When the etch step (*O)3Hf(OH) + HF(g) + H2O(g) → (*O)3HfF + H2O(g) + H2O(g) (HF replacing OH, with H2O as the proton's relay; Hf in place of the reacting Si atom) on α-cristobalite SiO2(101) with 4.9 single silanols per nm² (1.63 nm² cell) is calculated with RPBE//r²SCAN+rVV10 (remark: r2SCAN+rVV10 missed its lab check on barriers; a barrierless path may exist; the saddle may be that of another motion), the activation barrier (from an intermediate) is 0.43 eV, the saddle-point energy relative to the separated-reactant asymptote is -1.11 eV, the backward barrier from a reaction intermediate is 0.85 eV and the effective activation energy Ea,eff (largest rise from any state to any subsequent state, desorption included) is 0.88 eV.

We ran HSE06//r²SCAN+rVV10 on the reaction OH(surface) + HCl(g) → Cl(surface) + H2O(g) on OH-covered bixbyite-type In2O3(111) with 3.4 nm⁻² bridge-bonded OH, after one-for-one Cl-for-OH exchange of 2.3 OH nm⁻² (1.78 nm² supercell) (remark: not checked against measurements) and found that its mean ΔE_rxn from zero up to this coverage is -0.90 eV and its interval-averaged reaction energy (coverage from 1.1/nm² to the current coverage) is -0.76 eV.

When Mn substituting for Ru at the coincidence interface of RuAl(110) with Ti-terminated TiN(111) (one solute atom per 1.64 nm², matched at 13:21 surface cells, rotated by 11.3°, TiN strained by 1.7% and -1.2%) is calculated with RPBE (remark: not checked against measurements; an idealized interface, with no sites tried inside the TiN), the E_seg at the most stable segregation site, relative to a substitutional site in bulk RuAl (negative if bound) is 0.06 eV.

When the reaction Mo(MeCp)(CO)2(NO) → O* + C8H7MoNO2* (Mo(MeCp)(CO)2(NO) = dicarbonyl(methylcyclopentadienyl)(nitrosyl)molybdenum) at a full inhibitor layer of acetylacetone (enol) (bound by Hacac → C5H7O2* + ½ H2; 3.4 per nm²) on bare TiN(100) surface (surface cell area 1.78 nm²) is calculated with rev-vdW-DF2//r²SCAN+rVV10 (remark: not checked against measurements), the ΔE‡ relative to the separated reactants is 1.69 eV and the shift of the transition-state energy by the inhibitor, inhibited less uninhibited surface, each at its best site is 3.44 eV.

When B_i migration in Ru (space group P6_3/mmc) (∥ [001] (fastest axis), P_B2H6 = P_H2 = 1 bar, dilute behavior assumed, formation of compound phases excluded) is calculated with RPBE + harmonic transition-state theory on rescaled r²SCAN geometries and vibrations (remark: the same calculation in r2SCAN missed its lab check on diffusivities; beyond the dilute limit, so only a formal value), the log10 P (permeability in atoms/m/s, T = 400 °C) is 9.2 and the log10 P (permeability in atoms/m/s, T = 800 °C) is 16.2.

We ran CCSD(T)//ωB97X-D3(BJ) on the dipolar dissociation (DD) channel e⁻ + GaH(PH3) → H⁻ + [Ga(PH3)]⁺ + e⁻ (gas phase) (remark: not checked against measurements) and found that its thermochemical threshold at 0 K is 7.45 eV.

We ran harmonic transition-state theory on RPBE//rev-vdW-DF2 on CHNH* dissociation into CH* and NH* on the Al/Sc-terminated Al3Sc(111) surface and found that its base-10 logarithm of the forward reaction rate constant in s⁻¹ at 200 °C is 5.2, its base-10 logarithm of the forward reaction rate constant in s⁻¹ at 300 °C is 6.6, its base-10 logarithm of the forward reaction rate constant in s⁻¹ at 400 °C is 7.6 and its log10(k_rev/s⁻¹) at 300 °C, per site at unit coverages is 0.1.

We ran hybrid DFT (HSE06) on an adatom of O on free-standing monolayer MoS2 (2H) under 2% biaxial tension and found that its charge state with the lowest formation energy at midgap EF is 0.00 e and its q of the only stable charge state is 0.00 e.